Computed values

DFT-r2SCAN predicts that tetragonal Sr2FeRhO6 (No. 123) has a formation energy of -2.04 eV per atom.
DFT-PBE gives CrU2N3 (Immm) a largest atom-resolved magnetic moment of 1.03 Bohr magnetons, a μ_0M of 0.31 T and a magnitude of the spin polarisation P at the Fermi energy of 34 %.